Calculated properties

crystal & space group & system & theory & remark & result \\
\hline
Ru2CuAl & P4/mmm & - & optPBE-vdW & - & DOS within ~0.2 eV of E$_F$ 0.896 states/eV per atom; G$_{VRH}$ 95.75 GPa; aggregate Young's modulus Y (VRH) 248.3 GPa; C11 375.6 GPa; C12 65.89 GPa; C13 169.4 GPa \\
Y2Mn2Ga2B & C2/m & -1% biaxial strain in the (100) plane & AM05 & - & DOS within ~0.2 eV of E$_F$ 0.605 states/eV per atom \\
Ni$_3$Co$_3$MoTa & #38 & - & rMS-RPBEl & - & DOS within ~0.2 eV of E$_F$ 0.659 states/eV per atom \\
Mo$_2$Ta$_2$CN$_3$ & #156 & under uniaxial strain of +1% in the [0001] direction, other dimensions fixed & DFT-r2SCAN & - & DOS within ~0.2 eV of E$_F$ 0.315 states/eV per atom; elastic strain energy 2.466 meV per atom; uniaxial stress (tension positive) 7.740 GPa \\
HfScN & #187 & - & DFT (LDA) & - & DOS within ~0.2 eV of E$_F$ 0.395 states/eV per atom \\
Al$_5$CuRu$_4$ & #123 & under uniaxial strain of +3% in the [100] direction, other dimensions fixed & AM05 & - & DOS within ~0.2 eV of E$_F$ 0.613 states/eV per atom \\
AlCu$_3$Ta & #63 & - & DFT-HSE06 & - & DOS within ~0.2 eV of E$_F$ 0.273 states/eV per atom \\
NiMnS$_2$ & #166 & - & MVS & doubtful & DOS within ~0.2 eV of E$_F$ 0.690 states/eV per atom; average electron speed at the Fermi level 3.218 10⁵ m/s; electron spin polarization in an energy window around E$_F$ 47.67 %; largest atomic spin magnetic moment 3.187 μB \\
Au$_2$InSb & #11 & - & DFT-PBEsol & - & DOS within ~0.2 eV of E$_F$ 0.423 states/eV per atom \\
CoSr$_2$Ge & #160 & - & DFT-r2SCAN & - & DOS within ~0.2 eV of E$_F$ 0.998 states/eV per atom \\
CdZn$_2$Y$_2$ & #127 & - & r2SCAN+rVV10 & doubtful & DOS within ~0.2 eV of E$_F$ 0.730 states/eV per atom \\
TiTaN & #129 & - & DFT-r2SCAN & - & DOS within ~0.2 eV of E$_F$ 0.774 states/eV per atom \\
Sr2AuGa & R3m & - & DFT-r2SCAN & - & DOS within ~0.2 eV of E$_F$ 0.707 states/eV per atom; average electron speed at the Fermi level 3.834 10⁵ m/s \\
Ga$_2$ZnCuAu$_4$ & #123 & - & rMS-RPBEl & - & DOS within ~0.2 eV of E$_F$ 0.283 states/eV per atom \\
Pd$_3$PtMg$_2$ & #65 & - & mBEEF & - & DOS within ~0.2 eV of E$_F$ 0.458 states/eV per atom \\
Al$_3$Rh$_5$ & #65 & under biaxial strain of +0.5% in the (001) plane & DFT-PBEsol & - & DOS within ~0.2 eV of E$_F$ 0.641 states/eV per atom; elastic strain energy 0.698 meV per atom; direction-averaged in-plane stress σ$_{ip}$ (positive for tension) 1.734 GPa \\